According to DFT-HSE06, the (0 1 0) Ba<sub>2</sub>GaSbS<sub>5</sub> surface in Pnma (Ba-terminated, with S beneath, from the bulk band edges) has an ionization potential of 4.14 eV.
At the DFT-HSE06 level, the (1 1 0) face of IGZO (ZnInGaO<sub>4</sub>) in Cmcm (ZnGa-terminated, with O beneath, from the bulk band edges) shows an ionization potential of 7.27 eV.
At the r²SCAN with HSE06 band edges level, the point defect V<sub>Zn</sub> in ordered Mg<sub>0.5</sub>Zn<sub>0.5</sub>S in Pmc2<sub>1</sub> (remark: further charges may be stable) shows a ZPL position for electron capture by a center of charge -1 of 1.98 eV, a Franck–Condon shift for electron capture at charge -1 of 0.47 eV, an average phonon energy ⟨ħω⟩ for electron trapping at a defect of charge -1 of 33 meV, a lower limit on the Huang–Rhys factor for electron capture by a center of charge -1 of 14.3, a classical activation energy for non-radiative electron capture by a centre of charge -1 of 1.20 eV and a vertical emission energy for radiative electron capture by the -1 state of 1.51 eV.
According to DFT-r2SCAN, the point defect V<sub>C</sub><sup>0</sup> in Ta<sub>3</sub>Co<sub>3</sub>C in Fd-3m (carbon-rich environment) has an unrelaxed defect formation energy of 1.82 eV and a change in net magnetic moment of 0.0 μ_B.
At the r²SCAN with HSE06 band edges level, the point defect V<sub>As</sub> in ordered In<sub>0.25</sub>Al<sub>0.75</sub>As in P-43m shows a (2-/-) thermodynamic transition level above the valence band edge of 1.76 eV, a (2-/-) thermodynamic transition level below the conduction band edge of 0.42 eV, a (3-/2-) thermodynamic transition level above the valence band edge of 1.89 eV and a (3-/2-) thermodynamic transition level below the conduction band edge of 0.29 eV.
According to DFT-r2SCAN, the (110) surface of Ca6Ag16N in Im-3m (ending in half a plane of Ca over Ag and, on the other side, ending in half a plane of Ca over Ca2Ag4N) has a surface energy γ̄ (mean of top and bottom surfaces) of 0.90 J/m² and a directionally averaged mean tensile surface stress f of 0.7 N/m.
According to r²SCAN+rVV10, a chemically disordered alloy of HfS<sub>1.872</sub>O<sub>0.128</sub> in P-3m1 has a mean nearest-neighbor Hf–S bond distance of 2.54 Å and a mean nearest-neighbor Hf–O bond distance of 2.10 Å.
At the DD-RSH-CAM level, the point defect Cd<sub>Si</sub> in beta-trisilicon tetranitride (remark: further charges may be stable) shows a ZPL position for electron capture by a center of charge -1 of 4.63 eV, a Franck–Condon shift for electron capture at charge -1 of 0.98 eV, an average phonon energy ⟨ħω⟩ for electron trapping at a defect of charge -1 of 92 meV, a lower limit on the Huang–Rhys factor for electron capture by a center of charge -1 of 10.7, a classical activation energy for non-radiative electron capture by a centre of charge -1 of 3.41 eV and a vertical emission energy for radiative electron capture by the -1 state of 3.65 eV.
According to r²SCAN+rVV10, the (1 0 0) Ca<sub>2</sub>Cu surface in Pnma (Cu-terminated, with 2 Ca beneath) has a surface energy per unit area of 0.72 J/m².
According to DFT-HSE06, Br on Se's site in SrCuSeF in P4/nmm has a (-/+) thermodynamic transition level above the valence band edge of 2.10 eV and a (-/+) thermodynamic transition level below the conduction band edge of 0.38 eV.
According to r²SCAN+rVV10 with HSE06 band edges, interstitial H in Ta3SBr7 in Cm has a ZPL position for electron capture by a center of charge +1 of 1.17 eV, a Franck–Condon shift for electron capture at charge +1 of 0.27 eV, a vertical emission energy for radiative electron capture by the +1 state of 0.90 eV and an emission FWHM at room temperature for electron capture in charge state +1 of 0.31 eV.
According to r²SCAN+U+rVV10, CrOF in Cmcm has an E<sub>exf</sub> of 11.4 meV/Å^2, an energy per atom required to isolate a layer from the bulk of 22 meV atom⁻¹, an E<sub>exf</sub> (lower-energy stacking) of 26.4 meV/Å^2, an IE (monolayer) of 7.40 eV and a monolayer electron affinity of 4.93 eV.
At the DFT-r2SCAN level, the (1 1 0) thiospinel CuZr<sub>2</sub>S<sub>4</sub> surface (ZrS<sub>2</sub>-terminated, with CuZrS<sub>2</sub> beneath and, on the other side, CuZrS<sub>2</sub>-terminated, with ZrS<sub>2</sub> beneath) shows a surface energy γ̄ (mean of top and bottom surfaces) of 1.01 J/m² and a directionally averaged mean tensile surface stress f of 0.5 N/m.
According to r²SCAN+rVV10 with HSE06 band edges, the point defect V<sub>As</sub> in K<sub>2</sub>GeAs<sub>2</sub> in Ibam has a zero-phonon energy for hole capture at a centre of charge -1 of 0.86 eV, an E<sub>rel</sub> (h⁺ capture at q = -1) of 0.26 eV, a mean energy of the phonons coupled to hole capture by a centre of charge -1 of 19 meV, a lower bound to the Huang-Rhys S factor for hole capture at a centre in charge state -1 of 13.5, a classical nonradiative hole-trapping barrier (defect charge -1 before capture) of 0.34 eV and a luminescence band maximum for radiative capture of a hole by the defect with charge -1 of 0.60 eV.
According to DFT-r2SCAN, the (0 0 1) Y<sub>2</sub>PdGa surface in P2<sub>1</sub>/m (Y-terminated, with Pd beneath) has an E<sub>vac</sub> − E<sub>F</sub> of 2.73 eV.
At the DFT-r2SCAN level, CuMg<sub>9</sub>O<sub>10</sub> in C2/m shows a calculated energy band gap of 0.64 eV.
According to r²SCAN+rVV10 with HSE06 band edges, La on Ba's site in BaIn2Se4 in Fddd (site 8a at 0.12 0.12 0.12, in the growth that favours it most) (remark: further charges may be stable) has a formation energy at the VBM for charge state +1 of -1.43 eV and a formation energy at the VBM for charge state -1 of 3.69 eV.
At the r²SCAN+rVV10 level, Y<sub>2</sub>GeCl<sub>2</sub> in P-3m1 shows an E<sub>exf</sub> of 13.3 meV/Å^2, an energy per atom required to isolate a layer from the bulk of 38 meV atom⁻¹, an IE (monolayer) of 4.42 eV and a monolayer electron affinity of 4.08 eV.
According to DFT-r2SCAN, the (1 0 0) Bi<sub>2</sub>Cu<sub>2</sub>O<sub>2</sub>TeS surface in P4mm (BiCuOS-terminated, with BiCuOTe beneath, from the bulk band edges) has an ionization potential of 4.10 eV.
At the DFT-HSE06 level, the (0 1 0) face of distrontium stannate (Sr<sub>2</sub>SnO<sub>4</sub>) in Cmce (O-terminated, with Sr beneath, from the bulk band edges) shows a conduction band minimum below the vacuum level of 0.64 eV.
At the DFT-HSE06 level, the B<sub>Si</sub>-Sc<sub>Si</sub> complex in 4H-carborundum shows a (-/0) thermodynamic transition level above the valence band edge of 0.82 eV, a (-/0) thermodynamic transition level below the conduction band edge of 2.32 eV, a (2-/-) thermodynamic transition level above the valence band edge of 1.46 eV and a (2-/-) thermodynamic transition level below the conduction band edge of 1.68 eV.
At the DFT-r2SCAN level, the (0 0 1) AgCd<sub>2</sub>GaS<sub>4</sub> surface in I-42m (terminated by a half-occupied layer of Cd, with 2 S beneath) shows a tensile surface stress τ averaged over in-plane directions of 0.0 N/m.
According to DFT-r2SCAN, N on P's site next to interstitial H in zinc-blende InP in F-43m (remark: at or just beyond a band edge in HSE06) has a (-/0) thermodynamic transition level above the valence band edge of 1.14 eV.
According to DFT-HSE06, the point defect Zr<sub>Y</sub> in NaY(PO<sub>4</sub>)F in C2/m has a (0/+) thermodynamic transition level above the valence band edge of 5.30 eV, a (0/+) thermodynamic transition level below the conduction band edge of 2.22 eV, a (-/0) thermodynamic transition level above the valence band edge of 6.99 eV and a (-/0) thermodynamic transition level below the conduction band edge of 0.52 eV.
According to r²SCAN with HSE06 band edges, the point defect Zn<sub>Cd</sub> in ordered Cd<sub>0.8</sub>Zn<sub>0.2</sub>S in R3m (Wyckoff site 3a, (x, y, z) = (0, 0, 0.2), atomic chemical potentials minimizing the defect formation energy) has a formation energy at the VBM for charge state +2 of 0.88 eV and a formation energy at the VBM for charge state 0 of -0.02 eV.
At the DFT-HSE06 level, the (001) surface of claudetite II (As2O3) in P21/c (ending in AsO over AsO and O, from the bulk band edges) shows a conduction band minimum below the vacuum level of 2.06 eV.
According to r²SCAN+rVV10, TaHS2 in R3m has a calculated min. direct gap (incl. SOC) of 2.46 eV.
At the r²SCAN with HSE06 band edges level, the point defect V<sub>Ca</sub> in calcium metastannate (CaSnO<sub>3</sub>) in R-3 shows a (+/2+) thermodynamic transition level above the valence band edge of 0.85 eV, a (+/2+) thermodynamic transition level below the conduction band edge of 3.94 eV, a (2-/-) thermodynamic transition level above the valence band edge of 1.86 eV and a (2-/-) thermodynamic transition level below the conduction band edge of 2.93 eV.
At the DFT-r2SCAN level, the (2 0 -1) Ba<sub>3</sub>Zn<sub>4</sub>Si<sub>2</sub> surface in C2/m (Zn-terminated, with Ba beneath) shows an E<sub>vac</sub> − E<sub>F</sub> of 3.14 eV.
According to DFT-HSE06, thallium monofluoride (TlF) in P4/nmm has a calculated E<sub>g</sub> (monolayer) of 4.49 eV.
According to r²SCAN+rVV10, PtSeS in C2/m has an enthalpy of formation of -0.43 eV per atom.
According to r²SCAN with HSE06 band edges, the point defect Al<sub>N</sub> in Al<sub>2</sub>(CN<sub>2</sub>)<sub>3</sub> in R-3c (at the chemical potentials of the host's decomposition phases) (remark: further charges may be stable) has a formation energy at the VBM for charge state +4 of -2.10 eV, a formation energy at the VBM for charge state +3 of 0.04 eV, a formation energy at the VBM for charge state +2 of 2.20 eV, a formation energy at the VBM for charge state +1 of 5.12 eV, a formation energy at the VBM for charge state 0 of 8.06 eV and a formation energy at the VBM for charge state -1 of 11.26 eV.